| crystal | space group | functional | remark | result |
|---|---|---|---|---|
| AlSiTe | R-3m, no. 166 | r2SCAN+SOC | The undoped crystal's own electrons and holes change the coefficient by 10 μV/K or more up to 10¹⁸ per cm³ at 900 K, and the second set's often at heavier doping and lower temperature too. Those values hang on the gap, and on giving electrons and holes the same relaxation time. r2SCAN usually makes a gap too narrow. HSE06 gives these bands a gap of 1.44 eV | undoped carriers of each sign (600 K) 1.4e+15 per cm³; undoped carriers of each sign (900 K) 1e+17 per cm³ |
| Ca₃Si₉B₃₆C | R3m, no. 160 | r2SCAN+SOC | - | undoped carriers of each sign (900 K) 1.3e+15 per cm³ |
| BaZnGe | P6₃/mmc, no. 194 | HSE06+SOC | - | undoped carriers of each sign (300 K) 3.1e+20 per cm³; undoped carriers of each sign (600 K) 3.4e+20 per cm³; undoped carriers of each sign (900 K) 3.9e+20 per cm³ |
| BiAs₃S₆ | P2₁/m, no. 11 | HSE06+SOC | - | undoped carriers of each sign (600 K) 7.2e+14 per cm³; undoped carriers of each sign (900 K) 8.1e+16 per cm³ |
| TlAgSe | Pnma, no. 62 | HSE06+SOC | - | undoped carriers of each sign (600 K) 4.2e+15 per cm³; undoped carriers of each sign (900 K) 2.3e+17 per cm³ |
| Mg₂ScNbN₄ | P2/m, no. 10 | r2SCAN+SOC | The undoped crystal's own electrons and holes change the coefficient by 10 μV/K or more up to 10¹⁸ per cm³ at 600 K and up to 10¹⁹ at 900 K, and the second set's often at heavier doping and lower temperature too. Those values, of which some even have their sign reversed, hang on the gap, and on giving electrons and holes the same relaxation time. r2SCAN usually makes a gap too narrow. HSE06 gives these bands a gap of 1.08 eV | undoped carriers of each sign (300 K) 4.1e+14 per cm³; undoped carriers of each sign (600 K) 2.8e+17 per cm³; undoped carriers of each sign (900 K) 3.5e+18 per cm³ |
| InN | - | HSE06+SOC | - | undoped carriers of each sign (600 K) 2.7e+16 per cm³; undoped carriers of each sign (900 K) 4.7e+17 per cm³ |
| cubic CdSe | F-43m, no. 216 | r2SCAN+SOC | The undoped crystal's own electrons and holes change the coefficient by 10 μV/K or more up to 10¹⁸ per cm³ at 900 K, and the second set's often at heavier doping and lower temperature too. Those values hang on the gap, and on giving electrons and holes the same relaxation time. r2SCAN usually makes a gap too narrow. HSE06 gives these bands a gap of 1.39 eV | undoped carriers of each sign (600 K) 1.4e+15 per cm³; undoped carriers of each sign (900 K) 6.4e+16 per cm³ |
| Ca2In2S5 | P-3m1 | HSE06+SOC | - | undoped carriers of each sign (900 K) 1.8e+15 per cm³ |
| Cu₂CdSnSe₃S | Cm, no. 8 | r2SCAN+SOC | The undoped crystal's own electrons and holes change the coefficient by 10 μV/K or more up to 10¹⁹ per cm³ at 300 K, up to 10²⁰ at 600 K and up to 10²⁰ at 900 K, and the second set's often at heavier doping and lower temperature too. Those values, of which some even have their sign reversed, hang on the gap, and on giving electrons and holes the same relaxation time. r2SCAN usually makes a gap too narrow. HSE06 gives these bands a gap of 0.71 eV | undoped carriers of each sign (300 K) 7.3e+17 per cm³; undoped carriers of each sign (600 K) 4.8e+18 per cm³; undoped carriers of each sign (900 K) 1.5e+19 per cm³ |
| Sr₂Ca₂P₂O | I4/mmm, no. 139 | r2SCAN+SOC | - | undoped carriers of each sign (900 K) 8e+15 per cm³ |
| Au₃P₁₁ | Cm, no. 8 | r2SCAN+SOC | The undoped crystal's own electrons and holes change the coefficient by 10 μV/K or more up to 10¹⁸ per cm³ at 900 K, and the second set's often at heavier doping and lower temperature too. Those values hang on the gap, and on giving electrons and holes the same relaxation time. r2SCAN usually makes a gap too narrow. HSE06 gives these bands a gap of 1.06 eV | undoped carriers of each sign (600 K) 7.3e+16 per cm³; undoped carriers of each sign (900 K) 1.3e+18 per cm³ |
| Cu2HgSiSe2S2 | C2 | r2SCAN+SOC | The undoped crystal's own electrons and holes change the coefficient by 10 μV/K or more up to 10¹⁸ per cm³ at 600 K and up to 10¹⁹ at 900 K, and the second set's often at heavier doping and lower temperature too. Those values, of which some even have their sign reversed, hang on the gap, and on giving electrons and holes the same relaxation time. r2SCAN usually makes a gap too narrow. HSE06 gives these bands a gap of 1.19 eV | undoped carriers of each sign (300 K) 1.2e+15 per cm³; undoped carriers of each sign (600 K) 3.5e+17 per cm³; undoped carriers of each sign (900 K) 3.5e+18 per cm³ |
| Cd₂Ge₂As₃P | C2, no. 5 | HSE06+SOC | - | undoped carriers of each sign (600 K) 1.5e+15 per cm³; undoped carriers of each sign (900 K) 5.3e+16 per cm³ |
| ZrSe₂S | P2₁/m, no. 11 | r2SCAN+SOC | The undoped crystal's own electrons and holes change the coefficient by 10 μV/K or more up to 10¹⁸ per cm³ at 600 K and up to 10¹⁹ at 900 K, and the second set's often at heavier doping and lower temperature too. Those values, of which some even have their sign reversed, hang on the gap, and on giving electrons and holes the same relaxation time. r2SCAN usually makes a gap too narrow. HSE06 gives these bands a gap of 1.25 eV | undoped carriers of each sign (600 K) 1.4e+17 per cm³; undoped carriers of each sign (900 K) 3e+18 per cm³ |
| MgAs₄ | P4₁2₁2, no. 92 | r2SCAN+SOC | The undoped crystal's own electrons and holes change the coefficient by 10 μV/K or more up to 10¹⁸ per cm³ at 900 K, and the second set's often at heavier doping and lower temperature too. Those values hang on the gap, and on giving electrons and holes the same relaxation time. r2SCAN usually makes a gap too narrow. HSE06 gives these bands a gap of 1.45 eV | undoped carriers of each sign (600 K) 3.7e+15 per cm³; undoped carriers of each sign (900 K) 2.8e+17 per cm³ |